Within EAM (force field), triclinic Co$_{9}$AgCu$_{2}$ (P$\bar{1}$) ((001) plane strained biaxially by -1.5%) is found to have an energy relative to the unstrained cell of 2.977 meV/atom and a mean in-plane stress, positive in tension of -2.768 GPa.
Within PBEsol, monoclinic Zn$_{2}$Si$_{2}$P$_{3}$Bi (C2) (remark: without LO-TO splitting) is found to have a highest zone-center phonon of 461 cm-1.
Within MACE-MPA-0 (machine-learned potential), tetragonal ZrNbFe$_{2}$Ir$_{2}$Ga$_{2}$ (P$\bar{4}$m2) is found to have an elastic constant C44 of 92.63 GPa, a Poisson's ratio (Hill average) of 0.367, a longitudinal speed of sound in a polycrystal of 4.700 km/s, a transverse speed of sound in a polycrystal of 2.156 km/s and an elastic Debye temperature of 294.2 K.
Within LDA, trigonal La$_{2}$Au$_{6}$Al (P$\bar{3}$m1) (+1.6% [0001] uniaxial strain, lateral dimensions fixed) is found to have a density of states within about 0.2 eV of the Fermi level of 0.448 states/eV per atom.
Within PET-OMat-S (machine-learned potential), orthorhombic CoAlSi (Pnma) (remark: without LO-TO splitting) is found to have a highest zone-center phonon of 430 cm-1.
Within PET-OMat-S+D3(BJ) (machine-learned potential), CdGa2SnAs4 (I-42m) is found to have a volume of 26 Å³/atom.
Within rVV10, orthorhombic MnO$_{3}$Cl (Cmc2$_{1}$) is found to have a volume of 17 Å³/atom.
Within rigid-ion Morse (force field), cubic Ca$_{3}$GeO$_{5}$ (P$\bar{4}$3m) ((001) plane strained biaxially by -1.5%) is found to have a volume of 15 Å³/atom.